DFT results

| compound | case | method | remark | length of the shortest bond between central Mn and ligand C [Å] | longest Mn–C distance from the central atom to a ligand [Å] | distance between Mn and P [Å] | ∠(C–Mn–Cp_cent) [°] | C–Mn–P angle [°] | ∠Cp–Mn–P [°] |
|---|---|---|---|---|---|---|---|---|---|
| gaseous MnCp(CO)(PH3)⁺ | sextet, cation of: carbonyl(cyclopentadienyl)(phosphine)manganese | ωB97X-D3(BJ) | a ground state's spin is unsure | 2.305 | 2.406 | 2.530 | 119 | 103 | 138 |